Compound, Symmetry, System, Theory, Remark, Result
"fluorinated (010)-oriented beta-phase Ga₂O₃, fluorine areal density 11.6×10¹⁴ cm⁻²", -, "top Ga atom (originally bonded to 3 F and 2 O) carrying 1 Cl (the surface has 1 F fewer), 1.37 nm² cell", r²SCAN+rVV10, "the surface is metastable, as it has a lower form", net Bader charge on the Ga atom 2.01 e; outward movement of the Ga atom 0.03 angstrom; shortest surface bond of the Ga atom 1.85 angstrom; number of bonds still linking the Ga atom to the surface 4
clean InN(10-10), -, "reaction Ga (adatom) + In (top layer) → Ga (top layer) + In (adatom) (incorporation of an adatom), 1.61 nm² cell", r²SCAN+rVV10, -, Bader charge of the Ga atom (as an adatom) 0.57 e; Bader charge of the Ga atom (in the top layer) 1.49 e
hafnium silicate, "I4₁/amd, tetragonal", point defect Ga_Hf, DFT-r2SCAN, -, QTAIM charge of the Ga atom with the defect in the +1 charge state 2.09 e; QTAIM charge of the Ga atom with the defect in the -1 charge state 2.09 e; QTAIM charge of the Ga atom with the defect in the -2 charge state 1.52 e; QTAIM charge of the Ga atom with the defect in the -3 charge state 0.91 e
2H-tungsten disulfide, "P6₃/mmc, hexagonal", point defect Ga_W, r²SCAN+rVV10, this charge state isn't settled, QTAIM charge of the Ga atom with the defect in the -1 charge state 1.33 e
cubic ceria, -, point defect Ga_Ce, DFT-r2SCAN, -, QTAIM charge of the Ga atom with the defect in the +3 charge state 1.98 e; QTAIM charge of the Ga atom with the defect in the +2 charge state 1.98 e; QTAIM charge of the Ga atom with the defect in the +1 charge state 1.99 e; QTAIM charge of the Ga atom with the defect in the -1 charge state 1.95 e
3R-MoS2, R3m, Ga on Mo's site, r²SCAN+rVV10, -, QTAIM charge of the Ga atom with the defect in the 0 charge state 1.30 e; QTAIM charge of the Ga atom with the defect in the -1 charge state 1.30 e; QTAIM charge of the Ga atom with the defect in the -2 charge state 1.31 e; QTAIM charge of the Ga atom with the defect in the -3 charge state 1.32 e
GaF3(01-12) at its fivefold site, -, "top Ga atom (originally bonded to 5 F) carrying 1 Cl (the surface has 1 F fewer), 2.01 nm² cell", r²SCAN+rVV10, a state may be metastable, net Bader charge on the Ga atom 2.17 e; outward movement of the Ga atom 0.14 angstrom; shortest surface bond of the Ga atom 1.86 angstrom; number of bonds still linking the Ga atom to the surface 5
macedonite (lead titanate), -, point defect Ga_Ti, DFT-r2SCAN, -, QTAIM charge of the Ga atom with the defect in the -1 charge state 1.97 e